First-principles data

diamond(100) contacted by ScRu / r2SCAN / interfacial energy σ 3.12 J/m2